| compound | functional | remark | Schottky barrier Φn [eV] | Schottky barrier Φp [eV] |
|---|---|---|---|---|
| cubic Au(100)/orthorhombic Ba₂PdF₆(100) interface | r2SCAN+rVV10 with HSE06 band edges | this method failed a lab check: a barrier's change between two metals on one substrate | 1.01 | 3.01 |
| tetragonal Ti₅Te₄(110)/tetragonal CaO₂(001) interface | r2SCAN+rVV10 with HSE06 band edges | this method failed a lab check: a barrier's change between two metals on one substrate | 4.33 | 0.784 |